Calculated properties

monoclinic SiSn (Cm) was studied in DFT (r2SCAN) (remark: doubtful), where its mean lattice thermal conductivity at 300 K equals 20.59 W/(m K) and its mean lattice thermal conductivity at 300 K with a single isotope of each element equals 22.60 W/(m K).
rhombohedral CoPdGe$_{2}$Si$_{2}$ (R-3m) was studied in DFT (PBEsol), where its density of states within about 0.2 eV of the Fermi level equals 0.265 states/eV per atom, its shear modulus (Hill average) equals 32.50 GPa, its Young's modulus (Hill average) equals 90.51 GPa, its elastic constant C11 equals 195.0 GPa, its elastic constant C12 equals 102.1 GPa and its elastic constant C13 equals 130.8 GPa.